First-principles data

polar o-HfO2 with 6.25% of the cations replaced by B and 1.56% of the O sites left vacant as compensation, stress-free, one quasi-random Hf30B2O63 cell, lowest unconstrained path found for polarization reversal in 32 formula units by LDA (remark: not checked against measurements) -> switching barrier 67.7 meV per formula unit
polar orthorhombic (Pca21) ZrO2 with Er on 6.25% of the cation sites and compensating vacancies on 1.56% of the O sites, stress-free, one quasi-random Zr30Er2O63 cell by r²SCAN (remark: not checked against measurements) -> Hill bulk modulus 202 GPa, Hill shear modulus 97 GPa
surface decomposition of SiF3I* to SiF2I* + F* on the Si termination of TiSi2(111) in the C54 phase by r²SCAN+rVV10//rev-vdW-DF2 (remark: the same calculation in rev-vdW-DF2 missed its lab check; a lower path, on which other bonds change too, may exist; only an estimate, as no saddle converged) -> activation barrier from the adsorbed reactant 0.86 eV, energy of the transition state relative to the gas-phase reactant 0.51 eV
TiN(100) (clean surface), Pt atom (bonded to 4 C, and to Ti of the surface) of intact adsorbed Pt(MeCp)Me3, coverage 0.86 per nm² by RPBE ΔSCF on r²SCAN+rVV10 geometries (remark: not checked against measurements; partly dissociated, with a bond stretched by over 18%; less sure for a transition metal in a compound) -> core-level Pt 4f7/2 binding-energy shift (relative to Pt bonded to 8 C in gaseous Pt(MeCp)Me3, after adding the adsorbate-free surface's work function) -3.54 eV
PtSi (platinum silicide) (Pnma, orthorhombic), cobalt substitutional on platinum by r²SCAN (remark: not checked against measurements; the crystal distorts easily, so it may depend on the cell) -> formation energy relative to that of Co's most stable site (extreme Pt-rich limit, where a native defect costs no energy) 0.00 eV, formation energy relative to that of Co's most stable site (extreme Si-rich limit, where a native defect costs no energy) 0.00 eV, formation energy relative to that of Co's most stable site (chemical potentials midway between their two extremes) 0.00 eV
baddeleyite-type hafnium oxide, fluorine substitutional on oxygen, charge 0, spin 1/2, on the O site with 3 Hf at a mean 2.08 Å, about C1 symmetry, nucleus: F with 3 Hf at 2.18 to 2.26 Å and 1 O at 2.48 Å, part of the defect, 2.21 Å from the atom with the most spin by DD-PBE0 on HSE06 geometries -> isotropic ¹⁹F hyperfine coupling a 11.9 MHz, axial ¹⁹F hyperfine coupling b (A∥ = a + 2b) 5.09 MHz, net spin on the atom (in its Voronoi cell) 0.009 electrons
Sn5 cluster adsorbed on monolayer WSe2, lowest form found, unreacted with the surface by rev-vdW-DF2 (remark: the same calculation in r2SCAN+rVV10 missed its lab check) -> binding energy per atom against isolated adatoms (positive if bound) 1.65 eV, energy to detach one atom as an isolated adatom 2.16 eV, energy to split into adsorbed clusters of 3 and 2 atoms 2.83 eV
fluorinated (110) surface of rutile SnO2 bearing 4.7 terminal and 4.7 bridging F atoms per nm², following uptake of 1.6 HF molecules per nm², 1.29 nm² cell by RPBE//r²SCAN+rVV10 (remark: sensitive to the slab's thickness) -> shift of the vacuum level from the unmodified surface (against the potential deep in the slab) 0.00 eV
F on N's site in a stack of monoclinic HfO2(010) between TiN(001) electrodes with 3.7 more O per nm², in the electrode's outer plane at interface 1, at a site bonded to 5 Ti, 9.4×10¹³ per cm² by PBEsol (remark: one site in one model) -> Bader charge of the F atom -0.84 e
YPd2Ge (Pnma, orthorhombic), axes c < b < a by r²SCAN -> lattice constant a 7.400 Å, lattice constant b 7.065 Å, lattice constant c 5.574 Å
CHCC adsorbed on Co(0001) by rev-vdW-DF2 (remark: this method missed its lab check) -> formation energy (against CH4(g) and H2(g)) 4.25 eV
free-standing (110) slab of monoclinic (P21/c) Hf0.5Zr0.5O2 with 8 cation layers, Hf and Zr in alternate planes, at -3% biaxial strain, bare by r²SCAN+rVV10 (remark: not checked against measurements) -> mean cation Bader charge in cation layer 7 (counted from the face with the higher vacuum level) 2.63 e, mean cation Bader charge in cation layer 8 (counted from the face with the higher vacuum level) 2.57 e
porous OSG (SiCOH) with CH3/Si = 2/3 (Si27C18O45H54 cell), reaction Si-O + H2O → Si-OH + H-O of one molecule with one Si-O bond, at one 1.63 Å bond picked for a low product, with the attacked Si bonded to 3 O and 1 C, and the leaving O to 2 Si at an angle of 160° to the bond by PBE0-D3(BJ) on r²SCAN+rVV10 geometries (remark: not checked against measurements; the glass is a bond-switching model) -> energy of the molecule beside the bond before it reacts (relative to the free gas and the empty glass) -0.23 eV
the reaction Si2* → 2 Si* on Al/Ir-terminated IrAl(110) by RPBE//rev-vdW-DF2 (remark: the saddle is mainly another motion than the bond's breaking) -> activation barrier from the adsorbed reactant 0.09 eV
Pca2₁ ZrO2 with Ge on 6.25% of cation sites, the dopants filling neighbouring cation planes one after another along b, stress-free, Zr30Ge2O64 cell, single domain, axis 1 the long one and 3 along the polarization as counted from fluorite by r²SCAN+rVV10 (remark: not checked against measurements) -> piezoelectric constant d33 -4.2 pm/V, piezoelectric constant d31 -2.4 pm/V, piezoelectric constant d32 -5.5 pm/V, piezoelectric constant d15 -7.5 pm/V, piezoelectric constant d24 11.2 pm/V, piezoelectric constant d33,f of a clamped film (along c) -6.50 pm/V
the gas-phase reaction Cu2Cl2 → 2 CuCl by optB88-vdW//PBE0-D3(BJ) (remark: not checked against measurements) -> dissociation enthalpy at 298 K 190.8 kJ/mol
amorphous phase of In-Ga-Zn-O with 3:1:1 cation stoichiometry, In atom (bonded to 5 O; 2.83 Å from the defect) at interstitial H (charge -1; as a hydroxyl; nearest metals In at 2.5 Å, Zn at 2.7 Å, In at 2.7 Å, In at 2.8 Å and Zn at 3.1 Å) by HSE06 on r²SCAN geometries (remark: such values missed their lab check, which had only other elements; a learned potential made the glass; it may ionize in a larger cell; metals trap two of the electrons, and in HSE06 such forms are almost never as stable as charge +1) -> quadrupole coupling C_Q of ¹¹⁵In -273 MHz
SrPdGa3 (Cmcm, orthorhombic), r2SCAN structure, axes c < a < b by r²SCAN+SOC -> product ρλ of resistivity and mean free path (constant mean free path, along a) 20.3 ×10⁻¹⁶ Ω m², product ρλ of resistivity and mean free path (constant mean free path, along b) 27.0 ×10⁻¹⁶ Ω m², product ρλ of resistivity and mean free path (constant mean free path, along c) 19.2 ×10⁻¹⁶ Ω m², product ρλ of resistivity and mean free path (constant mean free path, from the conductivity's mean over directions) 21.7 ×10⁻¹⁶ Ω m²
a-InGaZnO4 at a low density of 4.75 g/cm³, Zn atom (bonded to 4 O; to 3 O without the defect; 2.43 Å from the defect) at interstitial H (charge +1; as a hydroxyl; nearest metals Zn at 2.4 Å, In at 2.5 Å, Zn at 2.6 Å, Ga at 3.3 Å and Ga at 3.7 Å) by r²SCAN (remark: such values missed their lab check; a learned potential made the glass; the sign means little, as η is near 1) -> quadrupole coupling C_Q of ⁶⁷Zn -24.2 MHz, field-gradient asymmetry η 0.91
polar o-Hf0.5Zr0.5O2 with 6.25% of the cations replaced by Ce, stress-free, one quasi-random Hf15Zr15Ce2O64 cell, single domain, axis 1 the long one and 3 along the polarization as counted from fluorite by r²SCAN (remark: not checked against measurements) -> elastic constant C11 357 GPa, elastic constant C22 393 GPa, elastic constant C33 385 GPa, elastic constant C23 131 GPa, elastic constant C13 108 GPa, elastic constant C12 141 GPa
Co(C5H8NO2)(H2O)4⁺ (aq), octahedral, quartet, ligand bound by 1 amine N and 1 carboxyl O; ligand, in any protonation state: L-prolinate by B3LYP-D4/C-PCM with no outer waters -> highest harmonic wavenumber 3831 cm-1
AlN(0001) with θ(NH2) = 0.75 and θ(NH3) = 0.25 per top-layer Al atom, reaction N-H* + MoO2Cl2 → N-MoO2Cl* + HCl, 1.00 nm² cell, gas at 10 Pa by transition-state theory on ωB97M-V//r²SCAN+rVV10 (remark: not checked against measurements; other bonds change too; the adsorbed by-product has given its proton to another atom; the polar slab has an unscreened field) -> Arrhenius activation energy of desorption of the gaseous product (250 °C) 0.63 eV, log10 of the rate constant of desorption of the gaseous product in s⁻¹ (250 °C) 10.5
tin–hafnium neutral-atom pair in isolation, lowest electronic state found, relative to the separate atoms by scalar-relativistic ωB97M-V (remark: not checked against measurements) -> interaction energy (0.4 Å apart) 7992.1 eV, interaction energy (0.45 Å apart) 5499.2 eV, interaction energy (0.5 Å apart) 3892.5 eV, interaction energy (0.6 Å apart) 2106.7 eV, interaction energy (0.7 Å apart) 1205.6 eV, interaction energy (0.8 Å apart) 708.5 eV
the aqueous cleavage of the Si-Br bond of SiH2(SiH3)-Br (a cluster model of silicon after a halogen's etch) by OH⁻, 3 further explicit waters, etchant at 1 mol/L, direct path with no adduct by LC-ωPBE-D3(BJ)/SMD//B3LYP-D4 (remark: this method missed its lab check; no saddle was found, so a constrained structure stands in for it) -> Gibbs energy of the transition state relative to the separated reactants (Si-O forms, Si-Br breaks and H transfer, 25 °C) 32.5 kJ/mol
5-layer stack of MoS2 in AbA BcB CbC BaB AbA stacking, sites lettered from the bottom, anions in capitals by optB86b-vdW (remark: not checked against measurements) -> mean electrostatic potential at layer 2's atoms minus layer 1's (from the bottom) -50.2 mV, mean electrostatic potential at layer 3's atoms minus layer 2's (from the bottom) -1.2 mV, mean electrostatic potential at layer 4's atoms minus layer 3's (from the bottom) -57.9 mV, mean electrostatic potential at layer 5's atoms minus layer 4's (from the bottom) -9.1 mV
amorphous phase of In-Ga-Zn-O with 2:1:1 cation stoichiometry, In atom (bonded to 6 O at 2.10 to 2.60 Å), defect-free, quenched sample 7 by HSE06 on r²SCAN geometries (remark: such values missed their lab check, which had only other elements; a learned potential made the glass) -> quadrupole coupling C_Q of ¹¹⁵In 156 MHz
aluminum–palladium neutral-atom pair in isolation, lowest electronic state found, head-on collision, by centre-of-mass energy by scalar-relativistic MP2 (remark: not checked against measurements) -> distance of closest approach (at 1000 eV) 0.521 Å, distance of closest approach (at 3000 eV) 0.3514 Å
the reaction MoO(C6H6)* → Mo(C6H6)* + O* on Mo(110) precovered with 10.7 O per nm², 1.12 nm² cell by rev-vdW-DF2 (remark: this method missed its lab check on clean surfaces' barriers; the layer has a lower arrangement that the search missed; the barrier may be far too high, as the path may not begin at the reactant's lowest pose; the layer rearranges into a higher form than its reference, and a lower one may exist; only an estimate, as no saddle converged; it binds differently on the clean surface) -> energy of the transition state less that on the clean surface, both relative to the gas 1.94 eV
volume diffusion of O in fcc Rh by RPBE (remark: the same calculation in r2SCAN missed its lab check) -> energy of the substitutional O above the most stable state of O there 0.17 eV, energy of the interstitial O above the most stable state of O there 0.00 eV
TaN(001)–amorphous HfO2–TaN(001) junction with O added at an areal density of 4.8 nm⁻², N atom (bonded to 2 Ta at 1.98 to 2.04 Å and 1 Hf at 2.08 Å; 1.2 Å from the defect's centre; 1.5 Å into the amorphous HfO2 from the electrode's outer plane) at an O vacancy (2.0 Å into the amorphous HfO2 from the electrode's outer plane) in a stack by r²SCAN (remark: one small model of the interface; the stack has a lower, rebuilt form; includes a wider rearrangement of the stack; atoms move off their sites; a lower structure may be missing) -> Bader charge of N (ground state) -1.56 e, gain of electrons on the atom with a core hole (in the bands within about 1 eV of the Fermi level) -0.01
Ge (germanium), vacancy, net spin 2 μB at charge -2 and 1 μB at charge -3 by DD-r²SCAN (remark: the spin is unsure; from an extrapolated curve; such barriers missed their lab check, and real ones can be far lower) -> classical capture barrier from the configuration-coordinate curves (electron capture at charge -2) 0.01 eV
a-SiO2 (4.1 OH/nm²), reaction C5H9O2* + H2O → tBuCOOH + OH* at a full inhibitor layer of pivalic acid (bound by tBuCOOH + OH* → C5H9O2* + H2O; 2.8 per nm²), 1.45 nm² cell by ωB97M-V//r²SCAN+rVV10 (remark: r2SCAN+rVV10 missed its lab check on layers' densities and losses; a higher saddle may lie on the way; one patch of a glass that a learned potential made; the slab has a lower form) -> activation barrier (from the adsorbed state) 0.93 eV, transition-state energy (relative to the separated reactants) 0.44 eV